1. SnCaS2 (space group R-3m, rhombohedral): DFT-r2SCAN mean atomic volume 24.3 Å^3/atom
2. AlFeOsTi (space group F-43m, cubic): DFT-r2SCAN mean atomic volume 13.4 Å^3/atom
3. Cu2CdSiTe4 (space group Aem2): DFT-r2SCAN mean atomic volume 28.3 Å^3/atom
4. C2H4N2Se2 (space group P21/c, monoclinic): PET-OMAD-S+D3(BJ) (machine-learned potential) (remark: doubtful: it relaxed to a cell whose proportions differ from the given one's by over 8%) mean atomic volume 11.9 Å^3/atom
5. MnFe3B4 (space group C2/c): DFT-PBEsol mean atomic volume 7.8 Å^3/atom
6. ScHf2N (space group P63/mmc, hexagonal), under biaxial strain of -1.5% in the (10-10) plane: PET-MAD-S 1.6 (machine-learned potential) mean atomic volume 17.3 Å^3/atom
7. Mg5CaSe6 (space group C2/m, monoclinic), under biaxial strain of +1.6% in the (100) plane: WC mean atomic volume 21.9 Å^3/atom
8. In4PAsSb2 (space group C2): DFT-PBEsol mean atomic volume 30.5 Å^3/atom
9. CdGa4Bi4Se (space group R3m), at 4 GPa: PET-OMat-S (machine-learned potential) mean atomic volume 30.3 Å^3/atom
10. Cs2PdSe2 (space group Immm): WC mean atomic volume 31.4 Å^3/atom
11. Zn4HgS2Te3 (space group R3m, rhombohedral), under biaxial strain of +0.5% in the (0001) plane: BEEF-vdW mean atomic volume 27.8 Å^3/atom
12. TiCo2NiSi5 (space group P3m1), +1.6% uniaxial strain along [11-20]: DFT (LDA) mean atomic volume 12.9 Å^3/atom